When tetragonal Au7Pd2Gd3 (space group P4/mmm) is calculated with r²SCAN, the energy of formation is -0.6 eV/atom.